DFT results

r²SCAN gives the Ru interstitial in monoclinic YAl3N4 (Cm, No. 8) (ordered phase of the alloy) (remark: the guest may have taken a host atom's site) a QTAIM charge of the Ru atom with the defect in the +1 charge state of 0.27 e.
r²SCAN predicts that Ru at the Sc position in bixbyite scandium sesquioxide (Wyckoff 8a site, 6-fold coordinated by O, mean neighbour distance 2.12 Å) has a QTAIM charge of the Ru atom with the defect in the -4 charge state of -0.10 e.
r²SCAN gives Ru at the Ga position in cubic ordered Ga0.75Al0.25P (P-43m, No. 215) (ordered phase of the alloy) a QTAIM charge of the Ru atom with the defect in the +1 charge state of 0.23 e, a QTAIM charge of the Ru atom with the defect in the 0 charge state of 0.21 e and a QTAIM charge of the Ru atom with the defect in the -2 charge state of 0.10 e.
r²SCAN predicts that Ru at the Si position in hafnon (hafnium(IV) silicate) (remark: this charge state isn't settled) has a QTAIM charge of the Ru atom with the defect in the +1 charge state of 1.93 e, a QTAIM charge of the Ru atom with the defect in the 0 charge state of 1.70 e and a QTAIM charge of the Ru atom with the defect in the -2 charge state of 1.14 e.